## wurtzite zinc oxide in P6_3mc, nearest-neighbor Ag(Zn)–Li(Zn) pair, charge 0, spin 1, about Cs symmetry, nucleus: Zn with 4 O at 1.96 to 1.98 Å, 3.28 Å from the atom with the most spin, mean of 2 alike
DD-PBE0 on HSE06 geometries results
remark: the isotropic part lacks core polarization
a_iso(⁶⁷Zn): -6.29 MHz
b(⁶⁷Zn) (hyperfine convention A∥ = a + 2b): -0.67 MHz